Simulation summary

## HfNb5C4 (C2/m)
HSE06 hybrid DFT results
remark: doubtful: it includes the strain energy of another functional's geometry
formation energy: -0.70 eV/atom

## Pd8AuZn2 (C2/m)
SevenNet-l3i5 (machine-learned potential) results
remark: without LO-TO splitting
highest phonon wavenumber at q = 0 (without LO–TO splitting): 190 cm⁻¹

## Y6NiIn2 (P-62m), lutetium-on-yttrium substitution (14-fold site), 1 in every 18 substituted
r2SCAN meta-GGA results
N(E) within ~0.4 eV of EF: 1.206 states/eV per atom

## SrAuBiSe3 (P21/m), (010) face, t_film = 12.2 Å
DFT (PBEsol) results
γ_surf: 0.42 J m-2

## Sr2TaO4 (I4/mmm), neutral O vacancy (next to 1 Ta), 35-atom cell
N12 results
N(E) within ~0.4 eV of EF: 0.280 states/eV per atom

## Cs2Cd2OSe2 (C2/m)
SevenNet-0+D3(BJ) (machine-learned potential) results
remark: without LO-TO splitting
highest phonon wavenumber at q = 0 (without LO–TO splitting): 477 cm⁻¹

## ZrSn2S2Se4 (C2/m), nanosheet, 1-layer-thick film
r²SCAN+D3(BJ) results
computed minimum direct band gap: 1.089 eV

## CuC4NH3I (P-1), gold-on-copper substitution, 1 in every 4 substituted
r²SCAN+D3(BJ) results
substitutional energy: 0.75 eV

## TbFe4Al8 (I4/mmm)
DFT (PBEsol) results
N(E) within ~0.4 eV of EF: 1.043 states/eV per atom
spin polarisation near the Fermi level: -59.32 %
largest local magnetic moment (spin contribution): 5.929 Bohr magnetons

## VAu3 (P63/mmc), (0001) face, t_film = 4.6 Å
MS-PBEl results
remark: not the ground state
net spin moment: 0.77 μB per atom

## Mg2In3 (R-3m)
DFT (PBEsol) results
lowest ω_opt(Γ) (< 0 if imaginary): 41.68 cm⁻¹

## FePt2 (I4/mmm), (101) face, t_film = 13.2 Å
DFT (PBEsol) results
⟨dNN⟩: 2.581 angstrom
vertical distance between the film's topmost and bottommost nuclei: 12.15 angstrom
closest atom–atom distance: 2.542 angstrom

## Pt3Cu2 (P4/m), (110) face, t_film = 8.6 Å
MEAM (force field) results
γ_surf: 2.02 J m-2

## Pb2GeBr6 (P-31m), antimony-on-lead substitution, 1 in every 6 substituted
MS-B86bl results
remark: doubtful: the cell's symmetry or starting geometry may have kept it from a lower structure
computed width of the largest electronic gap close to EF: 1.727 eV
computed energy gap between occupied and unoccupied states: 0.207 eV

## Fe3Co (P4/nmm), neutral Co vacancy, 32-atom cell, Co-rich
r2SCAN meta-GGA results
E_f: 2.41 eV

## SnI2O6F2, phosphorus-on-oxygen substitution (site 1 of 3) in a sheet, 1 in every 18 substituted
DFT (PBEsol) results
remark: doubtful
valence band maximum below the vacuum level: 6.12 eV

## NiCuIn3 (P3m1), germanium-on-indium substitution (next to 3 Cu, 6 In and 2 Ni), 1 in every 18 substituted
HSE06 hybrid DFT results
remark: doubtful
N(E) within ~0.4 eV of EF: 0.216 states/eV per atom

## Zn2CdTe3 (Cmc21), neutral cadmium-on-zinc antisite, relative to the pure elements, supercell of 36 atoms
PET-OMat-S (machine-learned potential) results
E_f: 0.11 eV

## CdIn2O4 (I41/amd)
r²SCAN0 results
computed width of the largest electronic gap close to EF: 3.697 eV
computed energy gap between occupied and unoccupied states: 3.697 eV

## Ge4SSe3 (Pm), neutral Se interstitial, 32-atom cell, from the pure elements
PET-OMat-S (machine-learned potential) results
remark: doubtful: it includes the strain energy of another functional's geometry
E_f: 1.68 eV

## NbIrCu4 (F-43m), neutral copper-on-iridium antisite, relative to the pure elements, supercell of 24 atoms
r²SCAN+SOC results
E_f: 1.58 eV

## BaLa2Te4 (Cmcm)
MS0 results
computed width of the largest electronic gap close to EF: 1.150 eV
computed energy gap between occupied and unoccupied states: 1.150 eV

## ScNb2Al (P4/mmm), zirconium-on-scandium substitution, 1 in every 8 substituted
r2SCAN meta-GGA results
substitutional energy: -0.09 eV

## Si5C7 (Pmm2), bismuth-on-silicon substitution (site 4 of 5), 1 in every 20 substituted
MS-PBEl results
N(E) within ~0.4 eV of EF: 0.133 states/eV per atom

## Ta2WMo6 (C2/m), (100) face, t_film = 12.2 Å
r²SCAN+SOC results
remark: doubtful: it includes the strain energy of another functional's geometry
γ_surf: 3.29 J m-2

## Sr4RuFe3O12 (P4/mmm), neutral ruthenium-on-iron antisite (site 1 of 3), 40-atom host supercell
HSE06 hybrid DFT results
remark: doubtful: the cells may be in different spin or electronic states, so their differences needn't come from the stated change
N(E) within ~0.4 eV of EF: 0.003 states/eV per atom
total magnetic moment per cell: 32 Bohr magnetons

## AuCu3Sn4 (P-3m1), (10-10) face, t_film = 10.8 Å
SevenNet-l3i5 (machine-learned potential) results
γ_surf: 0.53 J m-2

## CuAgMnSiS4 (I-4)
BEEF-vdW results
net spin moment: 0.62 μB per atom

## Zr3IrRhNiAl3 (P3), neutral Al-on-Zr antisite, 27-atom cell, from the pure elements
DFT-LDA results
remark: doubtful: it includes the strain energy of another functional's geometry
E_f: 1.18 eV

## Ti3VC3 (Cmcm), hafnium-on-titanium substitution (site 2 of 2), 1 in every 12 substituted
DFT (PBEsol) results
N(E) within ~0.4 eV of EF: 0.444 states/eV per atom

## CrAlSe3 (Cmc21), neutral selenium-on-aluminum antisite, 30-atom host supercell
r²SCAN+rVV10 results
mean outward relaxation of the nearest neighbours around the defect: 0.226 angstrom
maximum atomic displacement in the host lattice: 0.564 angstrom

## SrPd2GaSi (P4/nmm), neutral silicon vacancy, 40-atom host supercell
r2SCAN meta-GGA results
N(E) within ~0.4 eV of EF: 0.490 states/eV per atom